1. a-InGaZnO (In:Ga:Zn = 1:1:4), O atom (bonded to 1 Ga and 3 Zn; to 1 Ga and 2 Zn without the defect; 2.76 Å from the defect) at an O vacancy holding two H (charge +2; as one H on metal and a hydroxyl; the missing O was bonded to 2 Ga and 1 Zn; nearest metals Ga at 1.8 Å, Zn at 1.9 Å, Ga at 2.0 Å, Ga at 3.2 Å and Ga at 3.4 Å): HSE06 on r2SCAN geometries (remark: such values missed their lab check; a learned potential made the glass) ¹⁷O NMR quadrupolar coupling parameter C_Q -3.64 MHz
2. V_O defect in amorphous In-Ga-Zn oxide, In/Ga/Zn = 2/1/2, simulation cell of 161 atoms, sample ID 6: HSE06 (remark: a learned potential made the glass; not checked against measurements; the highest saddle's energy is only estimated; corrected for the glass's own relaxation) percolation threshold energy for long-range hopping above the most stable site, charge state +2 1.65 eV